DFT results

CaGeO3 (space group C2/c); r²SCAN + SOC; spin splitting ΔE_VB 0.00 meV; VB spin-splitting coefficient α 0.00 eV Å; conduction band spin-splitting energy 0.00 meV; coefficient α of the linear-in-k spin splitting in the conduction band 0.00 eV Å